DFT results

At the DFT (r2SCAN) level, an In atom (bonded to 6 O; 2.79 Å from the defect) at interstitial H (charge +1; as a hydroxyl; nearest metals In at 2.7 Å, Zn at 2.8 Å, In at 2.8 Å, In at 3.1 Å and In at 3.1 Å) in InGaZnO4 (amorphous, quench rate = 270 K/ps) (remark: such values missed their lab check, which had only other elements; a learned potential made the glass; includes a lasting rearrangement of the glass) shows a quadrupole coupling C_Q of ¹¹⁵In of -141 MHz and a field-gradient asymmetry η of 0.42.